Calculated properties

| Formula | Symmetry | Theory | ΔH_f [eV atom⁻¹] |
|---|---|---|---|
| NaPH2 | Cmcm | r²SCAN | -0.23 |